First-principles data

| Compound | Symmetry | System | Method | Remark | Result | measured |
|---|---|---|---|---|---|---|
| SrAg3Ga | I4mm | (100) surface, 9.4 Å film | HSE06 | - | electron work function 3.6 eV | - |
| MoSi2-type PdTi2 | I4/mmm, #139 | - | LDA | - | density of states within about 0.2 eV of the Fermi energy 0.655 states/eV per atom; average Fermi velocity 4.061 10⁵ m/s | - |
| Pb2AlHf5(101) surface | I4/mcm, #140 | t_film = 7.4 Å | HSE06 | - | density of states within about 0.2 eV of the Fermi energy 0.465 states/eV per atom | - |
| AuNi2Hf2(100) surface | P4/mbm, #127 | t_film = 10.4 Å | PBEsol | - | γ_surf 2.3 J/m² | - |
| Y2Au | Pnma | (001) surface, 13.3 Å film | r²SCAN | - | density of states within about 0.2 eV of the Fermi energy 0.954 states/eV per atom | - |
| ZrHfAsP(11-20) surface | P-6m2, #187 | t_film = 5.5 Å | HSE06 | - | electron work function 4.0 eV | - |
| NiO | P42/mmc | - | r2SCAN-L | - | density of states within about 0.4 eV of the Fermi energy 0.427 states/eV per atom | - |
| LaCrS3 | Pnma | (001) surface, 6.5 Å film | PBEsol+SOC | - | ionisation energy 4.6 eV | - |
| SnAt2 | P6_3mc, #186 | two-dimensional (2D) nanosheet, 1-layer-thick film | N12-SX | - | ionisation energy 5.6 eV | - |
| BaTa2O6 | P-31m | Ru substituting for Ta, 25% Ru | r2SCANh | - | calculated largest spacing between adjacent energy levels near the Fermi level 2.214 eV; calculated energy of the lowest unoccupied state relative to the highest occupied state 2.214 eV; total spin magnetic moment of the cell 3 Bohr magnetons; largest local spin magnetic moment μ_spin 2.160 Bohr magnetons | undoped BaTa2O6 (orthorhombic): band gap 4.1 eV |
| CoCu2Sr2O2S2(100) surface | I4/mmm, #139 | t_film = 3.8 Å | HSE12 | - | density of states within about 0.2 eV of the Fermi energy 0.145 states/eV per atom; spin polarisation of the electronic states near the Fermi level -40.75 %; largest local spin magnetic moment μ_spin 2.510 Bohr magnetons | - |
| Rh2Mg2Si | P4/mbm, #127 | - | r²SCAN | - | ΔH_f -0.7 eV atom⁻¹ | - |
| Sn3Zr2S3Se7 | Cm, #8 | neutral point defect F_i, pure-element reservoirs, 30-atom supercell | LDA | doubtful: it includes the strain energy of another functional's geometry | formation enthalpy -3.4 eV | - |
| Ta5Si3N | P6_3/mcm, #193 | neutral point defect V_Ta (17-fold site), 36-atom supercell | HSE06 | - | density of states within about 0.4 eV of the Fermi energy 0.327 states/eV per atom | - |
| Cu2SnS3 | Cm | - | r²SCAN | - | density of states within about 0.4 eV of the Fermi energy 0.098 states/eV per atom | - |
| Al2CuPtRu2 | P4/mmm, #123 | - | r2SCAN+SOC | - | density of states within about 0.4 eV of the Fermi energy 0.791 states/eV per atom | - |
| GaNb3C | Cmcm, #63 | - | r²SCAN | - | a-axis length 3.290 Å; unit-cell edge length b 10.73 Å; c-axis length 8.423 Å | - |
| Hf2Ga5 | P4/mbm | (100) surface, 14.0 Å film | OFR2 | - | density of states within about 0.2 eV of the Fermi energy 0.677 states/eV per atom | - |
| Fe3Al | P63/mmc | (10-11) surface, 9.0 Å film | HSE06 | - | calculated electronic band gap 0.0 eV | bulk Fe3Al (Fm-3m): band gap 0 eV (metallic, no gap) |
| phenacite-type trigermanium tetranitride | - | point defect Ni_Ge, x_Ni = 4.17% | B3PW91 | - | calculated energy of the lowest unoccupied state relative to the highest occupied state 1.215 eV; total spin magnetic moment of the cell 4 Bohr magnetons; largest local spin magnetic moment μ_spin 1.860 Bohr magnetons | - |
| Zr6AlTe2 | P31m | neutral Zr-on-Te antisite, 27-atom cell | HSE06 | - | density of states within about 0.4 eV of the Fermi energy 0.542 states/eV per atom | - |
| B19 PtV(001) surface | - | t_film = 19.0 Å | optB86b-vdW | doubtful: it includes the strain energy of another functional's geometry | γ_surf 2.3 J/m² | - |
| FeRe4Si3 | I4/mcm, #140 | - | MACE-MPA-0 (machine-learned potential) | - | elastic tensor component C44 70.79 GPa; maximum zone-centre phonon frequency ω_max of the modelled cell 454.9 1/cm; Poisson's ratio (Voigt–Reuss–Hill average) 0.362; speed of sound (longitudinal, polycrystalline) 5.744 km/s; shear sound speed (polycrystalline) 2.673 km/s; elastic Debye temperature θ_D 380.9 K | - |
| CoTaGe | F-43m, #216 | point defect Ru_Co, 1/8 substitution | PBEsol | - | substitutional energy 1.5 eV | - |